r²SCAN predicts that Ti2WO6 (P21/c) has a bulk modulus of 237 GPa.
r²SCAN gives Ag2MgSiSe2S2 (C2) a calculated E_gap of 1.61 eV.
r²SCAN predicts that BaSr2Sn3O9 (C2) has a magnetization M of 0.00 μ_B/atom.
r²SCAN gives alpha-CaAlF5 (C2/c) a crystallographic density D_x of 2.95 g/cm^3, an E_hull (compound itself excluded from the hull) of 5 meV/atom and an atomization energy per atom of 5.45 eV per atom.
r2SCAN, against HSE06's band edges predicts that a vacancy on the O sublattice in SrPdTeO6 (P312) has a depth of the V_O donor level below the conduction band edge of 1.78 eV, a deepest defect level measured from the nearest band edge of 1.64 eV and an acceptor charge transition level referenced to the VBM of 2.72 eV.
r²SCAN predicts that MgAl2As2 (10-14) (R-3m) has an ionisation energy of 3.91 eV.
r²SCAN predicts that La4TiN5 (I4) has an average volume per atom of 16.8 A^3/atom.
r²SCAN gives Hf6IrN4 (013) (Cmcm) a work function of 3.83 eV.
r²SCAN gives rhombohedral Pr2Ni7 an average volume per atom of 14.6 A^3/atom.
r²SCAN predicts that Nb48GaSi15 (P1) has a formation energy of -0.47 eV per atom.
r2SCAN+rVV10 gives PdP4F12 (I-43m) a crystallographic density D_x of 2.91 g/cm^3, an E_hull (compound itself excluded from the hull) of 13 meV/atom and an atomization energy per atom of 4.18 eV per atom.
HSE predicts that Ba7SrTi8O24 (I4mm) has a magnetization M of 0.00 μ_B/atom.
r²SCAN gives Ni3Pt2 (01-1) (P-1) a work function of 5.03 eV.
r2SCAN+rVV10 gives the (100) surface of AlAs3O6 (Cmc21) (remark: the crystal distorts in a learned potential) an electron affinity at the semilocal level of 3.56 eV and an ionization energy (IE) calculated with a semilocal XC functional of 7.26 eV.
r2SCAN+rVV10 predicts that TlMo3Te3 (P63/m) has a magnetization M of 0.00 μ_B/atom.
r²SCAN predicts that PrPd2Al (101) (Pnma) (remark: on (101), with the saddle 0.68 eV below the gas) has a DFT-r2SCAN reaction barrier for H2S dissociation starting from the free molecule and clean surface of 0.00 eV.
r²SCAN gives Ti4MoCo (Cmmm) a largest atom-resolved magnetic moment of 1.27 Bohr magnetons, a magnetization of 0.40 T, an absolute value of the spin polarization at E_F of 12 % and an E(lowest non-FM order) − E(FM) of 39 meV per magnetic atom.
GGA-PBEsol gives MoB3 (10-14) (R-3m) a work function of 4.91 eV.
r2SCAN+rVV10 predicts that MgGa2SnN4 (Pmn2_1) has a bulk modulus of 165 GPa.
r²SCAN gives ordered Ta0.5Nb0.5O2 (310) (I4_1) a specific surface energy of 1.37 J/m².
r2SCAN+rVV10 gives K2Ca2(CO3)3 (12-32) (R3) a specific surface energy of 0.68 J/m².
r²SCAN gives Sc2Fe2C3 (C2/m) a formation energy of -0.29 eV per atom.
r2SCAN+rVV10 gives Cd3InSbTe3 (R3m) a magnetization M of 0.00 μ_B/atom.
r²SCAN predicts that Ti3NiAl2C (Fd-3m) has a crystallographic density D_x of 4.80 g/cm^3, an E_hull (compound itself excluded from the hull) of -50 meV/atom, an atomization energy per atom of 5.53 eV per atom and a Fermi-level density of states of 0.81 per eV per atom.
HSE predicts that Zr8SnGe7O32 (I-4) has a formation energy of -2.64 eV per atom.
GGA-PBEsol gives Ti3GeN2 (P6_3/mmc) a magnetization M of 0.00 μ_B/atom.
r²SCAN predicts that MgHgSi2As4 (I-4) has a crystallographic density D_x of 5.09 g/cm^3, an E_hull (compound itself excluded from the hull) of 17 meV/atom and an atomization energy per atom of 3.11 eV per atom.
r²SCAN predicts that Bi3InS6 (P2_1/m) has a hydrogenic acceptor ionization energy E_A of 26.1 meV, an a_B* of a hydrogen-like acceptor of 8.9 Å, a hydrogenic donor binding energy of 7.6 meV, an a_B* of a hydrogen-like donor of 29.2 Å and a static dielectric constant for point-charge screening of 33.3.
HSE predicts that ordered Hg0.5Cd0.5Se (I-42d) has a calculated E_gap of 0.67 eV.
HSE gives La12Y11InO24(O2)12 (Cm) a calculated band gap including spin-orbit coupling of 5.02 eV.
r2SCAN+rVV10 gives Sc3Hf2Sb3 (Pnma) an average surface energy of the equilibrium crystal shape of 1.381 J/m², a relative area of the most exposed facet family in the Wulff construction of 31 %, a flatness of the minimum-surface-energy crystal shape of 1.01, an elongation of the Wulff shape of 1.04, a sphericity of the Wulff shape of 0.95 and an E_form (5 nm NP) of -0.595 eV per atom.
r²SCAN gives MgPt5As (P4/mmm) a shear modulus of 78 GPa and a Young's modulus of 208 GPa.